Calculated properties

Crystal	Symmetry	experiment	Theory	Remark	Theoretical band gap [eV]
orthorhombic Nd₃NS₃	Pnma, orthorhombic	-	HSE	4f levels left out	2.06
hexagonal CaGa₂P₂	P6₃/mmc, hexagonal	-	evGW0	-	1.10
CsGaSe2-mC16	C2/c	-	DD-r²SCANH with spin-orbit coupling	-	4.40
monoclinic ZnBeSi₂N₄	P2₁, monoclinic	-	HSE	-	5.89
orthorhombic Pb₇In₁₆SnO₄₀	Fmm2, orthorhombic	-	HSE	-	1.68
GeIrSe	P21	-	HSE	-	1.36
Ta4MoAs4	I4/m	-	GGA-PBEsol	-	0.00
monoclinic Pb₂TeO₅	C2/c, monoclinic	-	HSE	-	3.40
Na3Ca3AlSb4	P63mc	-	HSE06+D3	-	0.85
monoclinic Ba₈SrAu₄RuO₁₆	Cm, monoclinic	-	HSE	-	1.67
rhombohedral Bi2Te3	R-3m	band gap = 0.15 eV (0 K)	vdW-DF-cx	-	0.26
tetragonal KInTe₂	I4/mcm, tetragonal	-	HSE06+D3	-	1.72